Simulation summary

## HCOOH adsorbed on bare Mo(110), coverage 0.89 per nm², intact
vdW-DF2 results
shortest C-Mo bond length between adsorbate and surface: 2.25 Å